## otherwise hydrogen-covered germanium (001)-(2×1) surface, reaction BH3(g) → BH2* + H* (dissociative adsorption; BH2 goes to the Sn atom and H to the Ge atom) at the two atoms of one dimer (bare Ge and bare Sn), surface supercell of 2.56 nm²
HSE06-D3(BJ)//r2SCAN+rVV10 results
remark: r2SCAN+rVV10 missed its lab check on barriers
activation barrier from the adsorbed state: 0.20 eV
E$_{TS}$ relative to separated reactants: -1.06 eV
E$_a$,rev: 0.39 eV

## Cl-covered Si(001)-2×1, reaction SiH3(g) + Cl* → SiH3Cl(g) (abstraction by a radical) at a surface Si atom, surface supercell of 2.36 nm²
HSE06-D3(BJ)//r2SCAN+rVV10 with a CCSD(T) cluster correction results
remark: r2SCAN+rVV10 missed its lab check on barriers; a barrierless path may exist
activation barrier from the adsorbed state: 0.29 eV
E$_{TS}$ relative to separated reactants: 0.14 eV
reverse reaction barrier relative to the adsorbed product state: 0.97 eV
overall reaction barrier, maximum energy rise from any state to a subsequent state, including product desorption: 0.29 eV

## reaction of adsorbed HF with adsorbed O to give adsorbed OH and adsorbed F on Mo(110) pre-covered with 6.2 O atoms per nm², A = 1.12 nm²
r2SCAN+rVV10//rev-vdW-DF2 results
remark: the same calculation in rev-vdW-DF2 missed its lab check on clean surfaces' barriers
activation energy E$_a$ (reference: reactants adsorbed separately): 0.07 eV
reverse activation barrier from the separately adsorbed products: 0.87 eV
transition-state energy relative to that on the clean surface, both referenced to the gas phase: 0.26 eV

## wet-etch step in which HF and H$_3$O⁺ in water jointly break the Ga-O bond of the Ga$_2$O$_3$ cluster model Ga(OH)F(H$_2$O)-OGa(OH)$_2$(H$_2$O), with 3 extra waters treated explicitly, 1 mol L⁻¹ preassembled etchant, metal first coordinates the incoming group
ωB97M-V/SMD//B3LYP-D4 results
remark: this method missed its lab check; includes the metal's uptake of water; the metal may hold too few waters; forms with a further bridge, which can be much lower, were left out
ΔE$_{elec}$ of the reactant complex vs. separated reactants: -137.5 kJ/mol
electronic energy of the Ga–F bond-forming first transition state with respect to the separated reactants: -112.6 kJ/mol
electronic energy of the pre-cleavage intermediate bearing a new non-water ligand on the metal, referenced to the free reactants: -166.3 kJ/mol
ΔE(TS2, Ga–O cleavage + H transfer) vs. separated reactants: -120.0 kJ/mol
E$_{elec}$(PC) rel. to isolated reactants: -128.3 kJ/mol

## amorphous InGaZnO$_4$, O atom (bonded to 1 In, 1 Ga and 1 Zn; 1.81 Å from the defect) at an O vacancy (charge +2; the missing O was bonded to 2 In, 1 Ga and 1 Zn; nearest metals Ga at 2.1 Å, In at 2.4 Å, Zn at 2.6 Å, In at 2.8 Å and Zn at 3.2 Å)
LAK on r2SCAN geometries results
remark: such values missed their lab check; a learned potential made the glass; includes a lasting rearrangement of the glass
¹⁷O QCC (C_Q): 3.94 MHz

## CH$_3$(ads) on δ-Ni$_2$Si(100), Ni termination, axes chosen so that b < a < c, A = 1.05 nm²
rev-vdW-DF2 results
remark: not checked against measurements
E$_{ads}$ per adsorbate at 1.0 nm⁻² (average, negative = bound): -2.18 eV
E$_{ads}$ per adsorbate at 3.8 nm⁻² (average, negative = bound): -2.16 eV
E$_{ads}$ per adsorbate at 5.7 nm⁻² (average, negative = bound): -2.08 eV
E$_{ads}$ per adsorbate at 6.7 nm⁻² (average, negative = bound): -2.04 eV
E$_{ads}$ per adsorbate at 7.6 nm⁻² (average, negative = bound): -2.00 eV
E$_{ads}$ per adsorbate at 8.6 nm⁻² (average, negative = bound): -1.88 eV

## wurtzite-type GaN with zinc substituted on 16.7% and tantalum on 8.33% of the cation sites, unstressed, disorder represented by a single Ga$_{36}$Zn$_8$Ta$_4$N$_{48}$ quasirandom cell
r2SCAN+rVV10 results
remark: not checked against measurements
k$_t$^2: 2.2 %

## bare GaP(110) surface, recoil ejection of P from the surface, P sitting 0.01 Å below the top atom, 3-fold coordinated to substrate Ga, one run after a 8.15 eV kick straight out along the normal, lateral cell area 1.25 nm², 0 K
r2SCAN molecular dynamics results
P rise (t = 7.69 fs): 0.54 Å
P rise (t = 16.18 fs): 1.07 Å
P rise (t = 24.52 fs): 1.51 Å
P rise (t = 36.72 fs): 2.02 Å
P rise (t = 51.26 fs): 2.52 Å
P rise (t = 70.74 fs): 3.06 Å

## bare W(110) surface, H2 adsorbed on a full inhibitor layer of hexafluoroacetylacetone (enol) (bound by Hhfac → C5HO2F6* + ½ H2; 2.0 per nm²), supercell area of 1.48 nm²
optB88-vdW//r2SCAN+rVV10 results
remark: r2SCAN+rVV10 missed its lab check on layers' densities and losses; the adsorbed molecule has a nearly broken bond
E$_{ads}$ of the molecule (negative = bound): -0.44 eV

## amorphous indium gallium zinc oxide with an atomic ratio of In:Ga:Zn = 3:2:1, In atom (bonded to 6 O; 3.96 Å from the defect) at interstitial H (charge -1; as H on metal; nearest metals In at 1.9 Å, In at 2.0 Å, Ga at 2.8 Å, Ga at 3.0 Å and In at 3.5 Å)
HSE06 on r2SCAN geometries results
remark: such values missed their lab check, which had only other elements; a learned potential made the glass; the structure isn't a minimum in HSE06; usually not the lowest form at this charge
¹¹⁵In quadrupole coupling C_Q (eQV_zz/h): 230 MHz

## alpha-BeO, $\mathrm{C_{Be}}$
HSE06 hybrid DFT results
remark: the host's gap may be too narrow
transition level (+2/0) above E$_v$: 4.98 eV
transition level (+2/0) below E$_c$: 4.59 eV
transition level (0/-2) above E$_v$: 5.88 eV
transition level (0/-2) below E$_c$: 3.69 eV
triple acceptor level (-2/-3) above E$_v$: 7.13 eV
triple acceptor level (-2/-3) below E$_c$: 2.44 eV

## Cl atom loss from gaseous POCl$_2$ to form POCl
r2SCAN-D4//ωB97X-D3(BJ) results
remark: not checked against measurements
bond dissociation energy at 0 K: 1.97 eV

## H-terminated Si(001)-(2×1) apart from the reaction site, with one subsurface Ga atom directly below the reaction site, reaction SiH2Cl2(g) → SiH2Cl* + Cl* (dissociative adsorption) at the two atoms of one dimer (bare Si and bare Si), surface supercell of 2.36 nm²
transition-state theory on RPBE//r2SCAN+rVV10 results
remark: r2SCAN+rVV10 missed its lab check on barriers
log10 of the reaction rate per free site in s⁻¹ from the gas at 1 Torr and 400 °C: -3.0
log10 of the reaction rate per free site in s⁻¹ from the gas at 1 Torr and 600 °C: -1.9
log10 of the reaction rate per free site in s⁻¹ from the gas at 1 Torr and 800 °C: -1.2
log10 of the reaction rate per free site in s⁻¹ from the gas at 1 Torr and 1000 °C: -0.6

## α-quartz GeO$_2$, $\mathrm{F_{i}}$
r2SCAN with HSE06 band edges results
remark: a lower state may be missing; the guest may have taken a host atom's site; the host's gap may be too narrow; the carriers probably lie mostly on the host's atoms
double donor level (+2/+1) above E$_v$: 1.32 eV
double donor level (+2/+1) below E$_c$: 4.17 eV

## 4-formula-unit SrTiO$_3$ perovskite supercell with 1 Hf substituted for Ti, (001)-oriented film fully strained on SrVO$_3$, P4 symmetry, pseudocubic axes a ≤ b
r2SCAN+rVV10 results
remark: this method missed its lab check; for one orientation of the dopants; the cell is polar, so this may be a frozen ferroelectric's response; r2SCAN+rVV10 missed a lab check of how strain shifts anatase's soft mode; omits the quantum motion that keeps real SrTiO3 non-polar
soft-mode frequency along the a axis: 142 cm⁻¹
soft-mode frequency ω$_s$ in the b direction: 142 cm⁻¹
frequency of the soft mode polarized along c: 137 cm⁻¹
soft-mode fraction of the ionic dielectric constant along a: 0.14
fraction of the b-axis ionic permittivity due to the soft mode: 0.14
Δε$_{soft}$/ε$_{ion}$ along c: 0.21

## the gas-phase reaction Ti(NMe2)3(OPh) → Ti(NMe2)3 + OPh
PBE0-D3(BJ) results
remark: not checked against measurements
BDE at 298 K: 370.4 kJ/mol
reaction entropy change at 298 K, 1 bar: 181 J/(mol K)

## O vacancy with 2 N replacing 2 neighboring O near the a-SiO$_2$/a-InGaZnO$_4$ interface (model 2), distance from interface 1 into the amorphous InGaZnO$_4$: 0.5 Å
TASK results
remark: one site in one model; one charge is only metastable; the glass itself may hold the carrier; the same calculation in HSE06 missed its lab check
(+3/+1) charge transition level above the VBM of amorphous InGaZnO$_4$: -0.15 eV
(+2/+1) charge transition level above the VBM of amorphous InGaZnO$_4$: -0.52 eV

## Sn substituting for one Ir atom at a depth of 2.3 Å in Al/Ir-terminated IrAl(110)
BEEF-vdW on rescaled rev-vdW-DF2 geometries results
remark: the same calculation in rev-vdW-DF2 missed its lab check on pure metals
substitutional energy of Sn at the Ir site (reference states: crystalline α-Sn and Ir): 3.00 eV
E$_{seg}$ (vs. equivalent site 4.4 Å deep, negative when this site is preferred): -1.10 eV

## a-GaZnO (Ga:Zn = 5:1), O atom (neighbours Ga at 1.84 Å (which has 5 O), Ga at 1.85 Å (3 O), Zn at 2.04 Å (5 O); 3.24 Å from the defect) at an O vacancy (charge +1; the missing O was bonded to 3 Ga; nearest metals Ga at 1.6 Å, Ga at 2.7 Å, Ga at 2.8 Å, Ga at 3.1 Å and Ga at 3.4 Å)
r2SCAN meta-GGA results
remark: not checked against measurements; a learned potential made the glass; this form is never the stable one in HSE06
Fermi contact coupling A$_{iso}$ of ¹⁷O: -64.2 MHz
¹⁷O hyperfine principal value (smallest in magnitude): -50.9 MHz
principal value of A(¹⁷O) with the second-largest magnitude: -51.4 MHz
oxygen-17 principal hyperfine parameter A of largest magnitude: -90.3 MHz

## gaseous GeHFCl2, name: dichlorofluorogermane
ωB97X-D3(BJ) results
zero-point energy correction: 0.369 eV
ω$_{min}$ (harmonic): 149 cm⁻¹
maximum harmonic vibrational wavenumber: 2272 cm⁻¹

## bond scission in CH$_3$NH$_2$* giving CH$_3$* and NH$_2$* on C49-TiSi$_2$(021) terminated by Si atoms (lattice constants a < c < b)
optB88-vdW//rev-vdW-DF2 results
remark: not checked against measurements
Δ$_r$E for separately adsorbed species: -1.66 eV

## tetragonal P42/nmc Hf$_{0.5}$Zr$_{0.5}$O$_2$ with Al substituting 6.25% of the cation sites and charge-compensating vacancies on 1.56% of the O sites, Hf$_{15}$Zr$_{15}$Al$_2$O$_{63}$ SQS supercell, one configuration, matched to the polar phase's (111) plane at +2% biaxial strain, own lowest-energy orientation
r2SCAN+rVV10 results
remark: the tetragonal cell is distorted, and is tetragonal only on average
volumetric mass density: 7.900 g/cm3
effective IR-active phonon frequency: 216 cm⁻¹

## NbC in Fm-3m, Mo migration by the vacancy mechanism, on Nb's site, paired with a vacancy of Nb
HSE06 on r2SCAN geometries results
remark: not checked against measurements; a hybrid on so coarse a k-mesh is unreliable in a metal; activation energies built on it missed their lab check
barrier to long-range 3D migration: 4.53 eV

## V_O defect in amorphous In-Zn oxide, In/Zn = 1/1, independent structural model 6 with 162 atoms
DD-PBE0 results
remark: a learned potential made the glass; not checked against measurements
long-range migration barrier from the lowest-energy site, charge state +2: 1.24 eV